Crystal & Symmetry & System & Theory & Remark & Result \\
\hline
Mn2AlB2 MAB phase & - & gallium atom occupying a boron lattice site (Ga_B), substituted fraction x = 1/10 & PBEsol+DMFT & - & maximum PM-phase persistent d-shell moment 1.291 μB; largest instantaneous d-shell magnetic moment 2.289 μB \\
Ir4Co6AgRh & No. 42 & - & PBEsol+DMFT & - & maximum PM-phase persistent d-shell moment 0.993 μB; largest instantaneous d-shell magnetic moment 1.699 μB; quasiparticle mass enhancement 2.004 \\
HfTiN2 & No. 166 & - & PBEsol+DMFT & - & maximum PM-phase persistent d-shell moment 0.117 μB; largest instantaneous d-shell magnetic moment 1.447 μB; quasiparticle mass enhancement 1.171 \\
VSn4S5Se5 & No. 156 & neutral lithium interstitial defect (Li_i), 45-atom simulation cell & PBEsol+DMFT & doubtful: the cells may differ in a second way, such as a distortion that only some of them made, so their differences needn't come from the stated change & maximum PM-phase persistent d-shell moment 1.734 μB; largest instantaneous d-shell magnetic moment 2.269 μB \\
Sc3Ru2Ga & P4/mmm & - & PBEsol+DMFT & - & maximum PM-phase persistent d-shell moment 0.061 μB; largest instantaneous d-shell magnetic moment 1.437 μB; quasiparticle mass enhancement 1.048 \\
TiFe2Al & No. 123 & cadmium atom occupying an aluminum lattice site (Cd_Al), dopant: Cd, 12.5% & PBEsol+DMFT & - & maximum PM-phase persistent d-shell moment 0.468 μB; largest instantaneous d-shell magnetic moment 1.736 μB \\
LiAgPbMnCl6 & No. 146 & - & PBEsol+DMFT & - & maximum PM-phase persistent d-shell moment 4.870 μB; largest instantaneous d-shell magnetic moment 4.883 μB \\
MnFe3Co & No. 44 & - & PBEsol+DMFT & - & maximum PM-phase persistent d-shell moment 0.816 μB; largest instantaneous d-shell magnetic moment 2.203 μB; quasiparticle mass enhancement 1.960 \\
Mg2Ru2Sn & - & (100) film, slab thickness of about 10 Å, indexed in the ordered cell, Mg atoms nearest the surface replaced with Cd & PBEsol+DMFT & - & maximum PM-phase persistent d-shell moment 0.507 μB; largest instantaneous d-shell magnetic moment 1.521 μB; quasiparticle mass enhancement 1.416 \\
HfPtNiIn & No. 216 & (110) slab, 6.8 Å thin film & PBEsol+DMFT & - & maximum PM-phase persistent d-shell moment 0.087 μB; largest instantaneous d-shell magnetic moment 1.015 μB; quasiparticle mass enhancement 1.150 \\
Mn4Co8Si3Ge & No. 221 & - & PBEsol+DMFT & - & maximum PM-phase persistent d-shell moment 3.323 μB; largest instantaneous d-shell magnetic moment 3.518 μB \\
VCu2 & - & (101) film, approx. thickness: 10 Å, orientation: {331} (parent cubic basis), substitution: Ag for outermost Cu & PBEsol+DMFT & - & maximum PM-phase persistent d-shell moment 1.117 μB; largest instantaneous d-shell magnetic moment 2.278 μB; quasiparticle mass enhancement 1.636 \\